Calculated properties

At the DFT-PBEsol level, YScInN3 in Imm2 shows a ΔE_f of -1.2 eV atom⁻¹.
At the MACE-MPA-0+D3(BJ) (machine-learned potential) level, BiSb3STe5 in R3m shows a ΔE_f of -0.2 eV atom⁻¹.
At the PET-MAD-S 1.6 (machine-learned potential) level, Ag2CuSn in Pmm2 shows a ΔE_f of 0.1 eV atom⁻¹.
According to DFT-PBE, Sc3AlN4 in R-3m (remark: doubtful: it includes the strain energy of another functional's geometry) has a ΔE_f of -1.9 eV atom⁻¹.
At the revTPSS level, Hf2ZrTi2N5 in Imm2 (remark: doubtful: it includes the strain energy of another functional's geometry) shows a ΔE_f of -1.8 eV atom⁻¹.
At the PET-OMat-S (machine-learned potential) level, YAg2Al3 in P6/mmm shows a ΔE_f of -0.3 eV atom⁻¹.
At the MACE-MPA-0 (machine-learned potential) level, Y2TaPO8 in Cm shows a ΔE_f of -3.0 eV atom⁻¹.
At the PBE+D3(BJ) level, Ga4Se3S in P3m1 (P3m1 atomic arrangement with 0% mixed pairs) shows a ΔE_f of -0.6 eV atom⁻¹.
At the DFT (LDA) level, Ru2NiAl3 in Pmmm shows a ΔE_f of -0.7 eV atom⁻¹.
According to PBE+D3, InGaS2 in P-6m2 has a ΔE_f of -0.7 eV atom⁻¹.
At the DFT-PBEsol level, Mg2Zn2S3Se in P3m1 shows a ΔE_f of -1.1 eV atom⁻¹.
At the DFT-PBE level, MnFe2Pt in P3m1 shows a ΔE_f of 0.2 eV atom⁻¹.
At the DFT (LDA) level, Cr3AlB4 in Pmmm shows a ΔE_f of -0.5 eV atom⁻¹.
At the DFT-r2SCAN level, Ba2NF in P-3m1 shows a ΔE_f of -2.0 eV atom⁻¹.
At the MACE-MPA-0 (machine-learned potential) level, GeZr2SiO8 in Imm2 shows a ΔE_f of -2.8 eV atom⁻¹.
According to PBE+D3, Si7C4Ge3 in Cm has a ΔE_f of 0.2 eV atom⁻¹.
According to DFT-PBE, L21 MnRh2Ge has a ΔE_f of -0.4 eV atom⁻¹.
According to DFT-PBEsol, ZrRuN2 in R-3m has a ΔE_f of -0.9 eV atom⁻¹.
According to DFT (LDA), HfZrSiGeO8 in I-4m2 has a ΔE_f of -3.3 eV atom⁻¹.
At the revTPSS level, Al6N5As in Cm (remark: doubtful: it includes the strain energy of another functional's geometry) shows a ΔE_f of -1.1 eV atom⁻¹.
According to DFT-PBE, TiGaAl2Sb4 in P-4m2 has a ΔE_f of 0.0 eV atom⁻¹.
At the DFT-PBE level, ZnCdSn2O6 in R3 shows a ΔE_f of -1.5 eV atom⁻¹.
According to DFT-PBEsol, Li16Sb2N8O in R-3 has a ΔE_f of -0.7 eV atom⁻¹.
At the DFT-PBEsol level, CrCl2 in Pnn2 shows a ΔE_f of -0.9 eV atom⁻¹. In experiments on CrCl2 (orthorhombic, Pnnm), the formation enthalpy is -395.4 kJ/mol, or -1.366 eV/atom (298 K).
At the MACE-MPA-0 (machine-learned potential) level, Cu2SSe in P3m1 shows a ΔE_f of -0.2 eV atom⁻¹.
At the rSCAN level, NiAg2 in Immm (remark: doubtful: it includes the strain energy of another functional's geometry) shows a ΔE_f of 0.2 eV atom⁻¹.
According to DFT-PBE, cubic LuH2 (remark: doubtful: it includes the strain energy of another functional's geometry) has a ΔE_f of -0.7 eV atom⁻¹. Experimentally, it has a formation enthalpy of -49.5 kcal/mol, or -0.716 eV/atom (from dissociation pressures).
According to DFT-PBEsol, Hf2Ti3TaN6 in Cm has a ΔE_f of -1.8 eV atom⁻¹.
At the SevenNet-l3i5 (machine-learned potential) level, NaAgCuF4 in Pc shows a ΔE_f of -1.8 eV atom⁻¹.
According to DFT-PBE, ReCrO4 in Immm has a ΔE_f of -1.7 eV atom⁻¹.
At the DFT-PBE level, HfTiGe2 in Pmma (remark: doubtful: it includes the strain energy of another functional's geometry) shows a ΔE_f of -0.4 eV atom⁻¹.
According to DFT-PBEsol, CuAuO2 in R-3m has a ΔE_f of 0.0 eV atom⁻¹.